1. LaTaO4 (C2/m): DFT-PBEsol density 6.436 g/cm³, mean distance to the nearest neighbour 1.999 Å, lattice constant a 13.96 Å, lattice constant b 3.998 Å, lattice constant c 7.374 Å, β of the conventional cell 105.7 °
2. Hf2TiCN2 (No. 156): DFT-PBE density 10.89 g/cm³, mean distance to the nearest neighbour 2.215 Å, lattice constant a 3.187 Å, lattice constant c 7.714 Å, mean distance from the Ti site to its 6 nearest neighbours 2.219 Å
3. LiBiTi2O6 (No. 123): DFT-PBE density 5.760 g/cm³, mean distance to the nearest neighbour 2.088 Å, lattice constant a 3.874 Å, lattice constant c 7.831 Å, mean distance from the Ti site to its 6 nearest neighbours 1.950 Å
4. PtCoNiSi6 (No. 107): DFT-PBE density 6.314 g/cm³, mean distance to the nearest neighbour 2.352 Å, lattice constant a 3.852 Å, lattice constant c 17.06 Å, mean distance from the Pt site to its 8 nearest neighbours 2.500 Å
5. L10-ordered MnGa, AFM, alternating (100) planes: DFT-PBEsol density 8.006 g/cm³, mean distance to the nearest neighbour 2.610 Å
6. Mg2SiMoO7 (No. 8): DFT-PBEsol density 3.586 g/cm³, mean distance to the nearest neighbour 1.760 Å, lattice constant a 6.327 Å, lattice constant b 8.599 Å, lattice constant c 4.943 Å, β of the conventional cell 101.5 °
7. Zn2Sb2Te5 (No. 164): PBE+D3(BJ) density 6.862 g/cm³, mean distance to the nearest neighbour 2.902 Å, lattice constant a 4.151 Å, lattice constant c 16.41 Å, mean distance from the Zn site to its 6 nearest neighbours 2.858 Å
8. GeBi2SeTe3 (No. 44): DFT-PBEsol density 7.122 g/cm³, mean distance to the nearest neighbour 2.835 Å, lattice constant a 6.002 Å, lattice constant b 6.089 Å, lattice constant c 12.15 Å, mean distance from the Bi site to its 6 nearest neighbours 3.059 Å
9. WSe3 (tungsten triselenide) (No. 191): DFT-PBEsol density 5.505 g/cm³, mean distance to the nearest neighbour 2.449 Å, lattice constant a 9.492 Å, lattice constant c 4.880 Å, mean distance from the Se site to its 2 nearest neighbours 2.452 Å
10. vacancy-ordered double perovskite rubidium hexachlorostannate(IV) (No. 225): DFT-PBEsol density 3.272 g/cm³, mean distance to the nearest neighbour 2.691 Å, lattice constant a 10.06 Å, mean distance from the Sn site to its 6 nearest neighbours 2.443 Å [experiment: a = 10.12 Å (K2PtCl6 type (J11))]
11. TaWS4 (P-6m2): PBE+D3(BJ) density 7.543 g/cm³, mean distance to the nearest neighbour 2.436 Å, lattice constant a 3.227 Å, lattice constant c 12.03 Å, mean distance from the W site to its 6 nearest neighbours 2.422 Å
12. CaNi5 (No. 191): DFT-PBE density 6.664 g/cm³, mean distance to the nearest neighbour 2.501 Å, lattice constant a 4.935 Å, lattice constant c 3.941 Å, mean distance from the Ni site to its first shell of neighbours 2.443 Å [experiment: density 6.5 g/cm³, a = 4.95, c = 3.936 Å (CaCu5 type)]
13. SrGeTi2O6 (P4mm): DFT-PBEsol density 4.554 g/cm³, mean distance to the nearest neighbour 1.941 Å, lattice constant a 5.317 Å, lattice constant c 4.540 Å, mean distance from the Ge site to its 8 nearest neighbours 2.530 Å
14. SiGe (No. 194): DFT-PBE density 4.556 g/cm³, mean distance to the nearest neighbour 2.641 Å, lattice constant a 3.826 Å, lattice constant c 5.791 Å, shortest distance from Si to another atom 2.641 Å
15. GaB3N2As2 (No. 156): DFT-PBEsol density 5.202 g/cm³, mean distance to the nearest neighbour 1.848 Å, lattice constant a 3.151 Å, lattice constant c 10.39 Å, mean distance from the As site to its 4 nearest neighbours 2.006 Å
16. In4Al2N3Sb3 (No. 8): DFT-PBE density 5.914 g/cm³, mean distance to the nearest neighbour 2.233 Å, lattice constant a 5.806 Å, lattice constant b 10.11 Å, lattice constant c 9.006 Å, β of the conventional cell 102.1 °
17. LaSc2AlN4 (No. 119): DFT-r2SCAN density 5.047 g/cm³, mean distance to the nearest neighbour 2.165 Å, lattice constant a 4.715 Å, lattice constant c 9.231 Å, mean distance from the La site to its 6 nearest neighbours 2.403 Å
18. GeBi3SbS7 (No. 156): rVV10 density 5.675 g/cm³, mean distance to the nearest neighbour 2.780 Å, lattice constant a 4.032 Å, lattice constant c 21.74 Å, mean distance from the S site to its first shell of neighbours 2.859 Å
19. cubic perovskite potassium tantalum oxide, (001) plane strained biaxially by -1.2%: DFT-PBEsol density 7.147 g/cm³, mean distance to the nearest neighbour 2.141 Å, shortest distance from Ta to its first shell of neighbours 1.971 Å, longest distance from Ta to its first shell of neighbours 2.004 Å, strain normal to the (001) plane 0.424 % [experiment: unstrained KTaO3 (cubic perovskite, Pm-3m): density 7.012 g/cm³]
20. NaAs (No. 123): DFT-PBEsol density 4.141 g/cm³, mean distance to the nearest neighbour 2.950 Å, lattice constant a 2.950 Å, lattice constant c 4.513 Å, mean distance from the As site to its 12 nearest neighbours 3.032 Å
21. LaTaP2Br2 (No. 166): DFT-PBE density 6.012 g/cm³, mean distance to the nearest neighbour 2.674 Å, lattice constant a 4.959 Å, lattice constant c 21.07 Å, mean distance from the Br site to its 6 nearest neighbours 2.914 Å
22. cubic perovskite SrNbO3 (No. 221), (110) plane strained biaxially by -1.5%: DFT-PBE density 5.760 g/cm³, mean distance to the nearest neighbour 2.178 Å, shortest distance from Sr to its first shell of neighbours 2.829 Å, longest distance from Sr to its first shell of neighbours 2.911 Å, strain normal to the (110) plane 1.361 %
23. GaSbO4 (gallium antimonate) (No. 152): DFT-PBE density 4.297 g/cm³, mean distance to the nearest neighbour 1.866 Å, lattice constant a 5.297 Å, lattice constant c 12.19 Å, mean distance from the Sb site to its 4 nearest neighbours 1.903 Å [experiment: GaSbO4 (tetragonal, P42/mnm): density 6.57 g/cm³]
24. La2CoGeO6 (No. 123): DFT-PBEsol density 7.425 g/cm³, mean distance to the nearest neighbour 2.027 Å, lattice constant a 3.807 Å, lattice constant c 7.798 Å, mean distance from the Ge site to its 6 nearest neighbours 1.883 Å